We ran LDA on an ultrathin sheet of Al3In2GaTe3Se3 (remark: doubtful) and found that its ionization energy is 5.7 eV.